| Compound | Space group | Case | Method | Result |
|---|---|---|---|---|
| Al2In2CaBaTe8 | No. 89 | - | r2SCAN | mean electronic dielectric constant ε_∞ 7.393; static refractive index n(0) averaged over directions 2.719 |
| rubidium hexafluorotantalate(V) | No. 225 | +1% uniaxial strain parallel to [111] | PBEsol | mean electronic dielectric constant ε_∞ 1.708; static refractive index n(0) averaged over directions 1.307; extraordinary minus ordinary refractive index 0.001 |